Simulation summary

When the gas-phase dissociative electron attachment e⁻ + nBuNH2 → CH3CH2CH2CH2NH⁻ + H (parent molecule: butylamine) is calculated with PBE0-D3(BJ)//ωB97X-D3(BJ) (remark: not checked against measurements), the thermochemical threshold at 0 K is 3.57 eV. We ran B2GP-PLYP-D3(BJ)//ωB97X-D3(BJ) on the gas-phase dissociative ionization e⁻ + SiCpMe3 → SiCpMe2 + CH3⁺ + 2 e⁻ (remark: not checked against measurements) and found that its thermochemical threshold at 0 K is 13.62 eV. We ran PBE0-D3(BJ)//ωB97X-D3(BJ) on the gas-phase dissociative ionization e⁻ + Ge(OH)(hfac) → Ge(hfac) + OH⁺ + 2 e⁻ (hfac: hexafluoroacetylacetonato) (remark: not checked against measurements) and found that its thermochemical threshold at 0 K is 16.60 eV. We ran ωB97M-V//ωB97X-D3(BJ) on the gas-phase dissociative electron attachment e⁻ + AlBr3(NCMe) → AlBr2(NCMe)⁻ (as loosely held pieces) + Br (NCMe: acetonitrile) (remark: not checked against measurements) and found that its thermochemical threshold at 0 K is 2.28 eV. We ran ωB97M-V//ωB97X-D3(BJ) on the process FeCl(CO)3(g) + e⁻ → Fe(CO)3(g) + Cl⁺(g) + 2e⁻ (remark: not checked against measurements; a ground state's spin is unsure) and found that its thermochemical threshold at 0 K is 16.64 eV. When O atom elimination from RuOBr2 upon gas-phase electron capture to leave the RuBr2⁻ anion is calculated with r2SCAN-D4//ωB97X-D3(BJ) (remark: not checked against measurements; a ground state's spin is unsure), the thermochemical threshold at 0 K is 2.09 eV. We ran r2SCAN-D4//ωB97X-D3(BJ) on the gas-phase dissociative electron attachment e⁻ + V(O)Me3 → V(O)Me2 + CH3⁻ (remark: not checked against measurements) and found that its thermochemical threshold at 0 K is 2.63 eV. When the gas-phase ion-pair formation e⁻ + HfF4(NMe3) → HfF3(NMe3)⁺ + F⁻ + e⁻ is calculated with r2SCAN-D4//ωB97X-D3(BJ) (remark: not checked against measurements), the thermochemical threshold at 0 K is 9.06 eV. We ran CCSD(T)//ωB97X-D3(BJ) on the gas-phase ion-pair dissociation e⁻ + AsO2F → AsO2⁺ + F⁻ + e⁻ (remark: not checked against measurements) and found that its thermochemical threshold at 0 K is 11.27 eV. We ran ωB97M-V//ωB97X-D3(BJ) on the gas-phase dissociative electron attachment e⁻ + AlH(OSiMe3) → Al(OSiMe3) + H⁻ (remark: not checked against measurements) and found that its thermochemical threshold at 0 K is 0.52 eV. We ran ωB97M-V//ωB97X-D3(BJ) on the gas-phase dissociative ionization e⁻ + Mo(PMe3)2 → Mo(PMe3) + PMe3⁺ + 2 e⁻ (remark: not checked against measurements; a ground state's spin is unsure) and found that its thermochemical threshold at 0 K is 8.88 eV. When the gas-phase dissociative ionization e⁻ + Hf(EtCp)(NMe2) → Hf(NMe2)⁺ + EtCp + 2 e⁻ is calculated with ωB97M-V//ωB97X-D3(BJ) (remark: not checked against measurements; spin-contaminated), the thermochemical threshold at 0 K is 10.05 eV. We ran ωB97M-V//ωB97X-D3(BJ) on the gas-phase dissociative ionization e⁻ + SnH2(NCMe) → SnH(NCMe)⁺ + H + 2 e⁻ (NCMe: acetonitrile) (remark: not checked against measurements) and found that its thermochemical threshold at 0 K is 8.53 eV. We ran PBE0-D3(BJ)//ωB97X-D3(BJ) on the gas-phase dissociative electron attachment e⁻ + AlH2(OH) → AlH2⁻ + OH (remark: not checked against measurements) and found that its thermochemical threshold at 0 K is 4.30 eV. We ran r2SCAN-D4//ωB97X-D3(BJ) on the gas-phase dissociative electron attachment e⁻ + InF(OH)2 → InF(OH)⁻ + OH (remark: not checked against measurements) and found that its thermochemical threshold at 0 K is 0.63 eV. When the gas-phase dissociative electron attachment e⁻ + AlOBr → AlO + Br⁻ is calculated with PBE0-D3(BJ)//ωB97X-D3(BJ) (remark: not checked against measurements), the thermochemical threshold at 0 K is 0.37 eV. When the gas-phase ion-pair formation e⁻ + EtCOMe → CH3CH2CO⁺ + CH3⁻ + e⁻ (parent molecule: 2-butanone) is calculated with r2SCAN-D4//ωB97X-D3(BJ) (remark: not checked against measurements), the thermochemical threshold at 0 K is 10.29 eV. When electron-attachment-induced dissociation of gaseous MoI into Mo⁻ and a neutral iodine atom is calculated with B2GP-PLYP-D3(BJ)//ωB97X-D3(BJ) (remark: not checked against measurements; includes a large, rough spin-orbit shift), the thermochemical threshold at 0 K is 2.17 eV. We ran ωB97M-V//ωB97X-D3(BJ) on the gas-phase ion-pair formation e⁻ + AlCl2(dmp) → AlCl2⁻ + dmp⁺ (rearranged) + e⁻ (dmp: 3-dimethylaminopropyl) (remark: not checked against measurements) and found that its thermochemical threshold at 0 K is 7.37 eV. When the gas-phase dissociative electron attachment e⁻ + PdOBr → PdBr⁻ + O is calculated with CCSD(T)//ωB97X-D3(BJ) (remark: not checked against measurements), the thermochemical threshold at 0 K is 0.31 eV. When the gas-phase dissociative electron attachment e⁻ + tBuCOOH → (CH3)2CC(O)OH + CH3⁻ (parent molecule: pivalic acid) is calculated with B2GP-PLYP-D3(BJ)//ωB97X-D3(BJ) (remark: not checked against measurements), the thermochemical threshold at 0 K is 3.28 eV. When the gas-phase dissociative electron attachment e⁻ + Hacac → CH3C(CH)OH⁻ + CH3CO (parent molecule: acetylacetone (enol)) is calculated with B2GP-PLYP-D3(BJ)//ωB97X-D3(BJ) (remark: not checked against measurements), the thermochemical threshold at 0 K is 3.56 eV. We ran r2SCAN-D4//ωB97X-D3(BJ) on the dissociative attachment process e + BaH2 → H⁻ + BaH in the gas phase (remark: not checked against measurements) and found that its thermochemical threshold at 0 K is 1.73 eV. We ran ωB97M-V//ωB97X-D3(BJ) on the gas-phase dissociative ionization e⁻ + InCl3(thf) → InCl2(thf) + Cl⁺ + 2 e⁻ (thf: tetrahydrofuran) (remark: not checked against measurements) and found that its thermochemical threshold at 0 K is 17.00 eV.